[DFT (r2SCAN)] B-for-Zr substitution in amorphous Ni50Zr50, sample mean, one value per site (remark: not checked against measurements; a learned potential made the glass; only 1 site gave a value; sites were chosen for an easy hop of the host's atom): energy barrier for hopping into an adjacent Zr vacancy = 0.91 eV
[DFT (r2SCAN)] Mg-for-Zr substitution in amorphous Zr41Si11N48, sample mean, one value per site (remark: not checked against measurements; a learned potential made the glass; sites were chosen for an easy hop of the host's atom): energy barrier for hopping into an adjacent Zr vacancy = 1.04 eV